Calculated properties

- In5CuS8 (F-43m, No. 216): DD-r2SCANH with spin-orbit coupling DD-r2SCANH minimum direct gap minus fundamental gap 0.07 eV
- Pd5Sr (21-30) (P6/mmm, No. 191): DFT (LDA) specific surface energy 1.66 J m-2